Calculated properties

Re/Si(100)-p(2×2) (single adatom, clean surface with buckled dimers) (with any surface reaction taken into account) was studied in r2SCAN+rVV10 (remark: this method missed its lab check; an atom lies within the surface; it reacts with the surface, and a lower structure may well be missing), where its atomic binding energy to the surface, referenced to the atom in vacuum (positive if bound) equals 7.86 eV.

an isolated Nb adatom on the clean, W-terminated WC(0001) surface (no reaction with the surface) was studied in RPBE (remark: the same calculation in r2SCAN+rVV10 missed its lab check), where its atomic binding energy to the surface, referenced to the atom in vacuum (positive if bound) equals 5.35 eV.